DFT results

| Compound | Space group | Case | Method | Remark | Electron affinity [eV] | measured |
|---|---|---|---|---|---|---|
| monoclinic SiO₂ | P2₁/c | (001) facet, 4.1 Å film | MS0 | - | 2.3 | SiO2 (amorphous): electron affinity 0.9 eV (300 K, approximate) |
| W2S3Te | P2/m | sheet, 3 layers | rev-vdW-DF2 | doubtful | 3.5 | - |
| tetragonal Sr₂TiO₃F₂ | P4/nmm | (100) facet, 9.4 Å film | BEEF-vdW | - | 3.0 | - |
| orthorhombic Ag₂S | P2₁2₁2₁ | (001) facet, 3.5 Å film | DFT (r2SCAN) | - | 4.0 | Ag2S (P21/c): electron affinity 3.66 eV |
| PbO₂ | - | (110) surface slab, about 9 Å thick, with S for the outermost O | DFT (r2SCAN) | - | 6.1 | - |
| PbCuF4 | C2/m | (010) surface, 5.7 Å film | DFT-PBEsol | doubtful: the cells may differ in a second way, such as a distortion that only some of them made, so their differences needn't come from the stated change | 5.9 | - |
| monoclinic Rb₂Te₅ | C2/m | (001) facet, 5.1 Å film | vdW-DF2 | - | 3.0 | - |
| trigonal CsKNa₂Te₂ | P3̄m1 | (101̄0) facet, 13.9 Å film | DFT-PBEsol | - | 2.7 | - |